SnAuCsS3 in C2/m was studied in r²SCAN+rVV10, where its cell volume per atom equals 30.2 Å3/atom.

MoCu2O5 in C2/m was studied in HSE06 (on a learned potential's structures, which DFT didn't relax again where its forces were small, with any size correction from that potential's own relaxations, and in HSE06's lattice), where its HSE06 migration energy for vacancy-mediated Cu diffusion along the most favorable pathway equals 0.97 eV.

Within r2SCAN, ordered V3Sn0.5Si0.5 in Pm-3 is found to have a B_0 of 186 GPa.

Within r²SCAN+rVV10, GaPdNi in Pnma is found to have a theoretical density of 10.03 g/cm3, a formation energy ΔE_cp relative to the most competing phases of 45 meV/atom, an atomisation energy per atom of 4.58 eV atom⁻¹ and a D(E_F) of 0.50 per eV per atom.

the ZnPd7Sr2P3(1 1 6) surface in I-4m2 was studied in r2SCAN, where its surface energy equals 1.04 J m⁻².

Lu2NiIn2Sn4 in Cmmm was studied in r2SCAN, where its formation energy equals -0.39 eV atom⁻¹.

aluminium antimonate in Cmmm was studied in r²SCAN+rVV10, where its cell volume per atom equals 10.2 Å3/atom.

PtCd8Hg7Se8S8 in P1 (ISPIN = 1) was studied in r²SCAN+rVV10, where its cell volume per atom equals 26.2 Å3/atom.

Within G0W0 from r²SCAN (with r²SCAN's spin-orbit coupling added), α-strontium metasilicate in C2/c is found to have a theoretical direct bandgap E_g,dir (G0W0 with SOC) of 7.90 eV and a theoretical difference between the direct and fundamental band gaps (G0W0+SOC) of 0.05 eV.

the layered perovskite dipotassium tetrafluorozincate(1 1 0) surface was studied in r²SCAN+rVV10, where its semi-local DFT ionization potential (IP) equals 7.05 eV and its χ (semilocal DFT) equals 2.00 eV.

The (110) surface of ZnPo in F-43m was studied in HSE06, as a correction to r²SCAN+rVV10, where its ionisation potential at the HSE06 level equals 5.06 eV and its HSE06 electron affinity of the most stable surface equals 4.53 eV.

IrSb7Te16F48 in P1 was studied in r²SCAN+rVV10, where its formation energy equals -1.94 eV atom⁻¹.